Simulation summary

aluminum chloride (AlCl3) (space group #12), isolated sheet, 2-layer by HSE06@PBE => calculated minimum direct energy gap 6.931 eV
PdSe2 (space group Pa-3), Ir substituting for Pd, 1 in 8 by PBE => unit-cell parameter a 6.249 Å, doped-site bond distance d_avg, averaged over the 6 nearest neighbours 2.530 Å, ΔV_atom/V_atom -0.903 %
monoclinic ZrO2 (space group #14), (010) facet, 7.9 Å thick film by HSE06@PBE => calculated energy band gap 3.58 eV; vs expt.: bulk ZrO2 (monoclinic, P21/c): band gap = 5.83 eV (direct)
Pt4Se5Te3 (space group #156), Cl_Te (site 1 of 3), substitution level 1/9 by PBE+D3(BJ) => substitutional energy 0.41 eV
B8 MgTe, (10-10) facet, 18.1 Å thick film by r2SCAN => mean nearest-neighbor separation 2.938 Å, extent of the slab's atomic coordinates along the surface normal 17.11 Å, separation of the closest pair of atoms 2.891 Å
Lu (space group P63/mmc) by PBE+D3(BJ) => density of states N(E) averaged over approximately E_F ± 0.2 eV 1.738 states/eV per atom, Fermi velocity averaged over the Fermi surface 2.931 10⁵ m/s
tungsten sulfide (WS2) (space group #194), Ga_W, doped with 25% gallium by PBEsol => calculated E_gap (HOMO-LUMO) 0.000 eV
CrB-type CaSi, (001) facet, 7.8 Å thick film by PBE => surface energy 0.82 J/m^2
CsCl-type LiAg, (110) facet, 13.4 Å thick film by LDA => vacuum work function 3.74 eV
SiSn (space group #160) by PBE (remark: doubtful) => density of states N(E) averaged over approximately E_F ± 0.4 eV 0.111 states/eV per atom
cadmium vanadium oxide (CdV2O6) (space group #12), (010) facet, 5.4 Å thick film by HSE06 => ionization potential 8.66 eV
gallium antimonide (GaSb) (space group #119), (100) facet, 11.1 Å thick film by RPBE+D3 (remark: doubtful: it includes the strain energy of another functional's geometry) => surface energy 0.53 J/m^2
Ge2Sb2Se2S3 (space group Cm) by LDA => enthalpy of formation -0.27 eV per atom
Pb2SnTiO6 (space group R3m), neutral Sn-on-Pb antisite (site 1 of 2), 30-atom cell by HSE06 => calculated largest energy gap near the Fermi level 3.265 eV, calculated E_gap (HOMO-LUMO) 3.265 eV
HfTiSi2 (space group Pmc21), neutral Ti vacancy, 32-atom cell by PBEsol => average outward displacement of the defect's nearest neighbors -0.048 Å, largest displacement of a host atom 0.086 Å
indium aluminum nitride (InAlN2) (space group #8), (010) facet, 6.6 Å thick film by r2SCAN => ionization potential 5.50 eV